First-principles data

formula, symmetry, functional, formation energy from the elements [eV per atom]
Cr2SnTe5, C2/m, r2SCAN+rVV10, -0.33
Cl13Li6Ta3, No. 225, r²SCAN, -1.74
Ga2PtS6Si, No. 166, r2SCAN+rVV10, -0.50
NNi6Y3, No. 11, r²SCAN, -0.41
As2CaS6Si, No. 1, r²SCAN, -0.71
tungsten dinitride, No. 187, r²SCAN, -0.36
MnO6Os2, No. 12, r²SCAN, -1.36
As4Sn2Ti, No. 12, r2SCAN+rVV10, -0.31
CPt3, No. 147, r²SCAN, 0.07
NbO3Sn, No. 14, r2SCAN+rVV10, -2.33
CuMgHgAlSe4, I-4, r2SCAN+rVV10, -0.78
As2S2Sr5, No. 14, r2SCAN+rVV10, -1.84
NbRuSe4, P2/m, r2SCAN+rVV10, -0.63
Au4S, Cmme, r2SCAN+rVV10, 0.01
Cu3RuSi3, No. 1, r²SCAN, -0.20
BiO4Ru, No. 1, HSE06, -1.00
BaFe2Ge2, No. 139, r²SCAN, -0.23
BaFe2O3(OH)2·9H2O, No. 2, r2SCAN+U+rVV10, -1.27
Ag4Cu5O10, No. 2, r²SCAN, -0.47
Cu3FeO3, No. 29, r2SCAN+U, -0.90
NbOs6Ta, No. 187, r²SCAN, -0.10
F2RuS, No. 4, r2SCAN+rVV10, -1.46
RuV2O7, Fmmm, r2SCAN+rVV10, -1.98
B3TiVW, No. 31, r²SCAN, -0.82